DFT results

Compound	Symmetry	Functional	Result
ordered TiIn0.75Al0.25	P4/mmm	r2SCAN	formation energy -0.30 eV/atom
C13H11BF2N2O	P-1	r2SCAN with spin–orbit coupling	valence spin splitting 0.00 meV; valence spin splitting coefficient α 0.00 eV Å; conduction spin splitting 0.00 meV; conduction spin splitting coefficient α 0.00 eV Å
Cd3 Li1	P63/mmc	r2SCAN	formation energy -0.19 eV/atom
Co6 Si1 Y12	Im-3	r2SCAN	field gradient Vzz (Y) -5.04 ×10²¹ V/m²; field gradient's asymmetry (Y) 0.22; field gradient Vzz (Co) 6.14 ×10²¹ V/m²; field gradient's asymmetry (Co) 0.80; quadrupole coupling size (Co) 62.3 MHz; highest NQR line (Co) 12.4 MHz
As6 Hf1 Sc5	C2/m	r2SCAN	interband ε2 (3 eV) 12; interband ε2 (5 eV) 9.9
Br8 Pb2 Tl3	C2/m	r2SCAN+rVV10	volume 35.6 Å³/atom
Cl6 La1 Na2 Rb1	R3	r2SCAN+rVV10	mean Bader charge (Rb) 0.88 e; mean Bader charge (Na) 0.88 e; mean Bader charge (La) 2.12 e; mean Bader charge (Cl) -0.79 e
Co1 Ge2 Sm1	Cmcm	r2SCAN	states at the Fermi level 0.44 per eV per atom